Computed values

LaPd₂SbAs [Cmcm, No. 63], on the lattice of LaMn2SbAs by PBEsol => theoretical band gap Eg 0.0 eV